Simulation summary

DFT (LDA) gives Hf_Cd in chalcopyrite CdGeP₂ (1 in 16) (remark: doubtful: the moment doesn't fit the electron count, so bands are partly filled on this k-mesh) a net spin magnetic moment per cell of 1.747 Bohr magnetons and a max. atomic spin moment m_s of 0.708 Bohr magnetons.

vdW-DF2 predicts that BiGeScTe₄ (R3m, #160) has a calculated E_g of 0.74 eV.

HSE12s gives ZrNiGe2 (P4/nmm) a DOS within ~0.4 eV of E_F of 0.469 states/eV per atom.

rVV10 predicts that Hf₃ScTe₈ (C2/m, #12) has a ΔE_f of -0.80 eV/atom.

HISS gives an isolated sheet of InNbO₃ an EA of 2.84 eV.

DFT-PBEsol predicts that GeMnZr (I4/mmm, #139) has a c13 of 102.4 GPa, a c33 of 258.5 GPa, a c44 of 83.18 GPa, a max. atomic spin moment m_s of 1.900 Bohr magnetons, a ν_H of 0.265 and a longitudinal sound velocity v_l (polycrystalline) of 5.962 km/s.

DFT-PBEsol predicts that RbClF6 (R-3) has a mean atomic volume of 15.7 Å3/atom.

WC gives a (110) slab of Mo₂Ta (P4/mmm, #123) (4.5 Å film) a DOS within ~0.2 eV of E_F of 1.199 states/eV per atom.

DFT (LDA) gives I_S (site 1 of 2) in Cu₂GeS₂Se₂Zn (Pmn2₁, #31) (25% I) a calculated gap between the highest occupied and lowest unoccupied levels of 0.000 eV.

DFT-HSE06 predicts that Ni_In in wolframite InO₄Ta (P2/c, #13) (1 in 4) has a unit-cell edge length a of 4.761 Å, a unit-cell edge length b of 5.746 Å, a cell parameter along the c axis of 5.127 Å, an avg. dopant–NN distance (6 neighbors) of 2.039 Å and a change in cell volume per atom of -3.124 %.

LDA (VWN) predicts that Ag6SnSb (P4/mmm) has a DOS within ~0.4 eV of E_F of 0.294 states/eV per atom.

DFT-PBEsol gives a (010) slab of Cu₅Sb (C2/m, #12) (7.5 Å film) a γ_surf of 1.19 J m-2.